Calculated properties

Al₇Ru₂Nb₃ (Fmmm), (100) in-plane biaxial strain of -0.5% by r2SCAN => V/N 15 Å3/atom
ZnMgO₂ (P3m1), uniaxially strained by -2.25% along [11-20] by PET-OMAD-S (machine-learned potential) => V/N 12 Å3/atom
AgCu2In (F-43m), at 2 GPa by r2SCAN+SOC => V/N 15 Å3/atom
MoSTe (R3m) by r2SCAN+rVV10 => V/N 22 Å3/atom